DFT results

We ran r2SCAN meta-GGA on C4 O3 Zr8(01-12) [#166] and found that its surface energy is 1.70 J/m2.
When the zinc telluride ZnTe is calculated with r2SCAN meta-GGA, the density is 5.61 g/cm³, the energy above competing phases is -402 meV/atom and the cohesive energy is 2.44 eV/atom. When it is measured, the density is 5.7 g/cm³ (zincblende) and the cohesive energy is 2.36 eV per atom (ZnS type, atomization enthalpy at 298 K, thermochemical cycle).
We ran r2SCAN with the RPA's correction on neutral Va_N in scandium zirconium nitride Sc3ZrN4 [#221] and found that its energy of a vacancy of N with the RPA's correction is 4.21 eV.
When monoclinic Ga2S3 [Cc] is calculated with HSE06 hybrid DFT, the calculated least direct gap is 2.98 eV. Measurements on Ga2S3 (Cc) find an optical gap of 3.44 eV (α, monoclinic).